First-principles data

1. hexagonal ScAuAl (P6_3mc, hexagonal): PET-OMat-S (machine-learned potential) bulk modulus 92 GPa
2. tetragonal Zn2TeSe (P-4m2, tetragonal): DFT (PBEsol) volume 25.1 Å³/atom
3. zinc-blende CdTe (F-43m), at 2 GPa: PW91 computed smallest direct gap 0.835 eV; vs experiment: CdTe (F-43m) at ambient pressure: band gap = 1.45 eV (298 K)
4. GaAlAs2 (P-4m2): DFT (PBEsol) volume 22.8 Å³/atom